DFT results

tetragonal BaTiO3 (P4mm), B on Ba's site, in the growth that favours it most, with chemical potentials relative to the elements of -0.65 eV for B and -2.8 eV for Ba | r²SCAN with HSE06 band edges (remark: the perfect host is probably unstable at 0 K; not checked against measurements) | E_form at the VBM (q = +1): -1.04 eV | formation energy with the Fermi level at midgap: 0.61 eV
α-quartz SiO2 (P3221), interstitial F, with the pure elements as reservoirs | hybrid DFT (HSE06) (remark: a lower state may be missing; the guest may have taken a host atom's site; not checked against measurements) | E_form at the VBM (q = +1): -0.47 eV
cubic yttria, interstitial arsenic atom, under the most favourable growth conditions for the dopant, Δμ_As = 0 eV relative to the elemental phase | r²SCAN with HSE06 band edges (remark: a lower state may be missing; not checked against measurements) | E_form at the VBM (q = +2): -0.72 eV | E_form at the VBM (q = +1): 1.63 eV | E_form at the VBM (q = 0): 5.57 eV | E_form at the VBM (q = -1): 8.67 eV | E_form at the VBM (q = -2): 12.75 eV | E_form at the VBM (q = -3): 16.65 eV
Al7 B1 N8 (Cm), yttrium dopant on a boron site, atomically ordered alloy, growth limit most favourable to defect formation, yttrium and boron chemical potentials of -1.6 and -0.43 eV, respectively, measured from the elements | r²SCAN with HSE06 band edges + a polaron self-interaction correction (remark: the host itself is unstable; the chemical potentials are unsure; not converged with the cell's size; not checked against measurements) | E_form at the VBM (q = +1): -1.17 eV
zinc-blende AlP (F-43m), interstitial H, in the growth that favours it most, with chemical potentials relative to the elements of -0.71 eV for H | r²SCAN with HSE06 band edges (remark: not checked against measurements) | E_form at the VBM (q = +1): 0.83 eV | E_form at the VBM (q = -1): 3.62 eV | formation energy with the Fermi level at midgap: 1.97 eV
4H-silicon carbide (P63mc), platinum dopant on a silicon site, Wyckoff site 2b, coordination number 4 with C ligands, mean distance 1.89 Å, optimal growth conditions for this dopant, elemental-referenced chemical potentials -0.86 eV (Pt) and -0.59 eV (Si) | r²SCAN with HSE06 band edges (remark: not checked against measurements) | E_form at the VBM (q = +2): 3.48 eV | E_form at the VBM (q = +1): 4.29 eV | E_form at the VBM (q = 0): 5.63 eV | E_form at the VBM (q = -1): 7.48 eV | E_form at the VBM (q = -2): 10.31 eV | formation energy with the Fermi level at midgap: 5.63 eV
orthorhombic tantalum(V) nitride, zirconium dopant on a tantalum site, at the 4c site, 6-fold coordinated by nitrogen (mean distance 2.08 Å), zirconium and tantalum chemical potentials of -2.89 and -1.68 eV with the elements taken as zero | r²SCAN with HSE06 band edges (remark: not checked against measurements) | E_form at the VBM (q = +3): -0.71 eV | E_form at the VBM (q = +2): 0.25 eV | E_form at the VBM (q = +1): 1.52 eV | E_form at the VBM (q = -1): 1.93 eV | formation energy with the Fermi level at midgap: 0.79 eV
3R-MoS2 (R3m), Co on Mo's site, in the growth that favours it most, with chemical potentials relative to the elements of -0.9 eV for Co and -2.31 eV for Mo | r²SCAN+rVV10 with HSE06 band edges (remark: an unsure finite-size correction; not checked against measurements) | E_form at the VBM (q = -3): 6.41 eV
ordered Sc0.125Al0.875N (Cm), arsenic dopant on a nitrogen site, ordered alloy structure, 2a position with 4 bonds to Al averaging 1.94 Å in the host, growth conditions minimizing the defect formation energy, μ − μ(element) = 0 eV for As and -1.17 eV for N | r²SCAN with HSE06 band edges (remark: an unsure finite-size correction; the host itself is unstable; the chemical potentials are unsure; not checked against measurements) | E_form at the VBM (q = +6): -1.35 eV
zinc-blende ZnSe (F-43m), interstitial Mo, in the growth that favours it most, with chemical potentials relative to the elements of 0 eV for Mo | r²SCAN with HSE06 band edges (remark: a lower state may be missing; an unsure finite-size correction; not checked against measurements) | E_form at the VBM (q = +3): 0.85 eV
periclase (magnesia), vanadium dopant on a magnesium site, at the chemical-potential limit giving the lowest formation energy, Δμ(V) = -0.08 eV, Δμ(Mg) = -1.49 eV (elemental references) | r²SCAN with HSE06 band edges (remark: an unsure finite-size correction; not checked against measurements) | E_form at the VBM (q = +3): -6.70 eV
CuAu-ordered GaAlAs2 (P-4m2), Se on As's site, an ordered alloy, in the growth that favours it most, with chemical potentials relative to the elements of -1.45 eV for Se and -0.9 eV for As | r²SCAN with HSE06 band edges + a hydrogenic model with r²SCAN's band mass (remark: not checked against measurements) | E_form at the VBM (q = 0): 1.25 eV